DFT results

PBE run on hexagonal close-packed magnesium finished: density of states within about 0.2 eV of the Fermi level = 0.375 states/eV per atom, mean Fermi velocity = 10.18 10⁵ m/s
r²SCAN run on lead dihydride (PbH2) (space group Fm-3m) finished: density = 7.867 g/cm³, mean distance to the nearest neighbour = 2.430 Å, lattice constant a = 5.611 Å, mean distance from the Pb site to its 8 nearest neighbours = 2.430 Å